MgReO4 (P2/c) was studied in r²SCAN, where its crystal density equals 6.98 g/cc, its energy above the lowest-energy combination of other phases equals 42 meV/atom, its E_coh equals 5.58 eV per atom and its density of states at the Fermi level equals 0.34 per eV per atom.